Compound & Space group & System & Functional & Remark & Result \\
\hline
Ru(0001), with a full layer of H in fcc hollows & - & surface Ru atom (bonded to 2 H and 9 Ru; level with the adsorbate-free surface's top heavy atom) beside intact adsorbed CF2, coverage 0.99 per nm² & r²SCAN on r²SCAN+rVV10 geometries & at best metastable, as a reacted form is lower; a bond of the surface opens & Bader effective charge of ruthenium in the ground state 0.19 e; final-state partial charge on Ru from Bader analysis, including the charge of the core hole -0.12 e \\
cubic platinum & Fm$\bar{3}$m & Ru_Pt at the unstable stacking fault along the 1/6[11$\bar{2}$] slip path on (111) & r2SCAN meta-GGA & this method probably overstates the magnetism & net atomic charge of Ru from Bader analysis, site nearest the fault plane 0.60 e; d$_{NN}$(Ru), site closest to fault plane 2.752 Å; Bader charge on Ru in the bulk-like region far from the fault 0.60 e; Ru nearest-neighbour distance far from the fault plane 2.754 Å; relaxation volume at a bulk-like site far from the fault plane -1.0 Å3 \\
chlorinated rutile TiO2(110), with 2.6 terminal Cl and 2.6 bridging Cl per nm² & - & Ru atom (bonded to 4 O) of intact adsorbed RuO4, coverage 0.87 per nm² & r²SCAN on r²SCAN+rVV10 geometries & - & Bader effective charge of ruthenium in the ground state 2.20 e \\
hexagonal niobium disilicide & P6$_{2}$22 & vacancy-mediated migration of ruthenium, on Nb's site, paired with a vacancy of Nb & r2SCAN meta-GGA & - & q$_{Bader}$(Ru) at the transition state -0.71 e; magnetic moment of Ru at the transition state 0 μB; relaxation volume ΔV$_{rel}$ at the transition state -2.2 Å3; shortest Ru-Si interatomic distance at the saddle point 2.41 Å \\